Simulation summary

Zn2Cd2SSe2Te (P1) by DFT (PBEsol) => hole mass (harmonic mean over directions) 0.193 m_e, shear modulus (Hill average) 20.94 GPa, Young's modulus (Hill average) 55.93 GPa, highest zone-centre vibration of the computed cell 289.8 cm⁻¹, energy of mixing from Zn4SSe2Te and Cd4SSe2Te in the I-4 structure 3.214 meV/atom, Poisson's ratio (Hill average) 0.336
Al4Sb3As (P-43m) by DFT (PBEsol) (remark: doubtful) => static permittivity 13.1
GaBr2I (C2/m) by rVV10 => hole mass (harmonic mean over directions) 1.060 m_e, shear modulus (Hill average) 5.76 GPa, Young's modulus (Hill average) 15.29 GPa, Poisson's ratio (Hill average) 0.328, longitudinal speed of sound in a polycrystal 2.264 km/s
WC-type MoC, ε_biax = +3% in the (10-10) plane, all other strains zero by hybrid DFT (HSE06) => density of states within about 0.2 eV of the Fermi level 0.159 states/eV per atom, mean Fermi velocity 5.910 10⁵ m/s, energy relative to the unstrained cell 51.78 meV/atom, mean in-plane stress, positive in tension 25.88 GPa
Rb2SnCd2Te4 (C2/m) by DFT (PBEsol) => hole mass (harmonic mean over directions) 0.658 m_e, shear modulus (Hill average) 11.83 GPa, Young's modulus (Hill average) 29.91 GPa, Poisson's ratio (Hill average) 0.265, longitudinal speed of sound in a polycrystal 2.621 km/s
CsRbGaInO4 (P2/m) by r²SCAN+D3(BJ) => lowest optical phonon at the zone centre (negative if imaginary) 44.78 cm⁻¹, mean electronic relative permittivity 3.999, long-wavelength refractive index (mean over directions) 2.000
intermetallic Ti4PdAg (Cmmm) by DFT (PBEsol) => density of states within about 0.2 eV of the Fermi level 0.585 states/eV per atom
MgZn4SeTe4 (Imm2) by DFT (r2SCAN) => density 5.151 g/cm³, mean distance to the nearest neighbour 2.586 Å, lattice constant a 4.313 Å, lattice constant b 21.46 Å, lattice constant c 6.097 Å, mean distance from the Mg site to its 4 nearest neighbours 2.689 Å